Br6CrNa2Tl (R3); r2SCAN+U+rVV10; zz component of the Tl electric-field-gradient tensor in its principal axis system 1.96 ×10²¹ V/m²; electric field gradient asymmetry η at the thallium nucleus 0.00; zz component of the Cr electric-field-gradient tensor in its principal axis system -0.059 ×10²¹ V/m²; electric field gradient asymmetry η at the chromium nucleus 0.00; magnitude of e²qQ/h at the Cr site 0.215 MHz; highest nuclear quadrupole resonance frequency of chromium 0.108 MHz